First-principles data

| Crystal | Symmetry | Theory | Remark | Formation enthalpy [eV atom⁻¹] |
|---|---|---|---|---|
| In2NP | Cm | PET-OMAD-S (machine-learned potential) | - | 0.03 |
| pyrochlore Sb2Pb2O7 | - | r²SCAN+rVV10 | doubtful: it includes the strain energy of another functional's geometry | -1.57 |
| tantalum vanadium selenide (Ta3VSe10) | Cm | r²SCAN+rVV10 | doubtful: it includes the strain energy of another functional's geometry | -0.39 |
| intermetallic AgIn4 | I4/mmm | r²SCAN+rVV10 | doubtful: it includes the strain energy of another functional's geometry | 0.01 |